{"compound": "half-Heusler ZrCoAs", "system": "-2.4% biaxial strain in the (001) plane", "method": "TASK", "calculated VBM–CBM gap [eV]": 1.5}
{"compound": "KIrS2", "space_group": "R3m", "system": "+3% uniaxial strain along [0001]", "method": "SOGGA11-X", "calculated minimum direct band gap [eV]": 4.466, "strain energy Es [meV atom⁻¹]": 5.353, "uniaxial tensile stress (negative in compression) [GPa]": 2.754}
{"compound": "RbCu4S3", "space_group": "P4/mmm", "method": "HSE06", "remark": "doubtful: the average over energy may be far from the value at the Fermi level itself, and can even change the other way", "average DOS within approximately ±0.2 eV of the Fermi level [states/eV per atom]": 0.362}
{"compound": "HfCuSi2", "space_group": "P4/nmm", "system": "+2.4% biaxial strain in the (001) plane, other dimensions held", "method": "r2SCAN", "remark": "without LO-TO splitting", "highest phonon wavenumber at q = 0 (without LO–TO splitting) [cm^-1]": 333}
{"compound": "Pt2Si3Ge", "space_group": "Pm", "method": "r2SCAN", "average nearest-neighbor distance around Ge (CN = 4) [Å]": 2.525, "average nearest-neighbor distance around Si (CN = 4) [Å]": 2.443}
{"compound": "AgCuCo2O4", "space_group": "P-6m2", "method": "PBEsol", "E_form [eV atom⁻¹]": -0.9}
{"compound": "LaZnAsN", "space_group": "R3m", "method": "HSE06", "remark": "without LO-TO splitting", "highest phonon wavenumber at q = 0 (without LO–TO splitting) [cm^-1]": 575}
{"compound": "MnAlSn", "space_group": "I4mm", "method": "WC", "calculated minimum direct band gap [eV]": 0.469}
{"compound": "Pb2CoZnO2Se2", "space_group": "P3m1", "method": "HISS", "remark": "not the ground state", "Debye temperature (elastic) [K]": 227.3}
{"compound": "YSc3Ga2N6", "space_group": "P2/m", "method": "HSE06", "E_form [eV atom⁻¹]": -1.3}
{"compound": "MgZrN2", "space_group": "R-3m", "system": "+2% biaxial strain in the (0001) plane, other dimensions held", "method": "r2SCAN", "average nearest-neighbor distance [Å]": 2.266, "min. Mg–1NN distance [Å]": 2.324, "maximum first-shell Mg–neighbour separation r_max [Å]": 2.324}
{"compound": "spinel germanium nitride", "system": "+1% uniaxial strain along [001]", "method": "Hartree-Fock", "frequency of the lowest Γ-point optical mode (negative values denote imaginary frequencies) [cm^-1]": 164.8}
{"compound": "NaLiH2S2", "space_group": "C2", "method": "B1WC", "calculated VBM–CBM gap [eV]": 4.4}
{"compound": "Cd2GaPN4", "space_group": "Pmn21", "system": "on the lattice of Cd2InPN4", "method": "SOGGA11-X", "calculated minimum direct band gap [eV]": 3.560}
{"compound": "Be3MgSeTe3", "space_group": "R3m", "method": "PBEsol", "static relative permittivity": 9}
{"compound": "MnGaSi", "space_group": "I4/mmm", "system": "+2% biaxial strain in the (001) plane", "method": "r2SCAN", "strain perpendicular to the (001) plane [%]": -1.138}
{"compound": "RbBrF2", "space_group": "R-3m", "system": "-2.25% biaxial strain in the (0001) plane", "method": "LDA (VWN)", "calculated VBM–CBM gap [eV]": 2.6}
{"compound": "SnGeSi6", "space_group": "P-42m", "system": "-2.4% biaxial strain in the (001) plane", "method": "r2SCAN", "strain perpendicular to the (001) plane [%]": 1.786}
{"compound": "Sn4Te5", "space_group": "I4/m", "method": "MACE-MPA-0 (machine-learned potential)", "second-order elastic constant C44 [GPa]": 8.68, "ν (Hill average)": 0.271, "polycrystalline longitudinal elastic wave velocity vl [km/s]": 2.736, "transverse wave speed cT in a polycrystalline solid [km/s]": 1.534, "Debye temperature (elastic) [K]": 157.9}
{"compound": "TaAg2Cu3", "space_group": "P4mm", "system": "at 16 GPa", "method": "r2SCAN+D3(BJ)-ATM", "average DOS within approximately ±0.2 eV of the Fermi level [states/eV per atom]": 0.463}
{"compound": "HgMg2SSe2", "space_group": "P3m1", "method": "r2SCAN", "electron band mass [m_0]": 0.14}
{"compound": "AgPdO2", "space_group": "Pmmm", "method": "PBEsol", "remark": "doubtful", "E_form [eV atom⁻¹]": -0.3}
{"compound": "InAsS4", "space_group": "I-4", "method": "PET-OMat-S (machine-learned potential)", "second-order elastic constant C44 [GPa]": 7.77, "ν (Hill average)": 0.282, "polycrystalline longitudinal elastic wave velocity vl [km/s]": 2.614, "transverse wave speed cT in a polycrystalline solid [km/s]": 1.440, "Debye temperature (elastic) [K]": 157.2}
{"compound": "HfZrCo2As2", "space_group": "P-4m2", "method": "r2SCAN", "remark": "doubtful", "electron band mass [m_0]": 1.33}
{"compound": "Cd2HgS2Te", "space_group": "Imm2", "method": "PBEsol", "frequency of the lowest Γ-point optical mode (negative values denote imaginary frequencies) [cm^-1]": 29.04}
{"compound": "Zn4RhCu", "space_group": "I4/mmm", "method": "MS-B86bl", "calculated VBM–CBM gap [eV]": 0.0}
{"compound": "WMoIrAl", "space_group": "Pmmm", "method": "LDA", "E_form [eV atom⁻¹]": -0.3}
{"compound": "TaCrSiC3", "space_group": "P3m1", "method": "PET-OMat-S (machine-learned potential)", "Hill-averaged shear modulus GH [GPa]": 74.62, "polycrystalline Young's modulus (Hill) [GPa]": 193.6, "second-order elastic constant C11 [GPa]": 342.1, "second-order elastic constant C12 [GPa]": 123.1, "second-order elastic constant C13 [GPa]": 81.13, "second-order elastic constant C33 [GPa]": 220.9}
{"compound": "NiRhF6", "space_group": "R-3", "method": "PBEsol", "average volume per atom [Å3/atom]": 12}
{"compound": "SrIr2As2", "space_group": "I4/mmm", "method": "AM05", "average volume per atom [Å3/atom]": 20}
{"compound": "PtAg2Cu", "space_group": "Cmmm", "system": "on the lattice of PtPd2Cu", "method": "MS2", "average DOS within approximately ±0.2 eV of the Fermi level [states/eV per atom]": 0.335, "Fermi-surface average of vF [10⁵ m/s]": 7.915}
{"compound": "KScTi2O6", "space_group": "Imm2", "method": "DD-r2SCANH", "calculated minimum direct band gap [eV]": 4.261}